DFT results

Formula	Symmetry	System	Method	Static εr
Mg4GeSiO8	F-43m	-	DFT (PBEsol)	8.3
Ga2AlN3	Imm2	+1% uniaxial strain along [010]	DFT (PBEsol)	9.8